DFT results

compound; space group; case; method; mean atomic volume [A^3/atom]
As3 Ba5; P63/mcm; biaxially strained by +3% in the (0001) plane; GGA-PBEsol; 37